Calculated properties

Ia-3 Y2O3(110) on Pm-3m SrTiO3(110) by r²SCAN+rVV10 -> work of separation 1.33 J/m², shortest interatomic distance across the interface 2.17 Å, interfacial dipole -0.604 eV
SrTiO3 (110)/ilmenite-type CaSnO3 (10-14) by r²SCAN+rVV10 with HSE06 band edges -> valence band step from the substrate to the film 0.490 eV, conduction band step from the substrate to the film -0.978 eV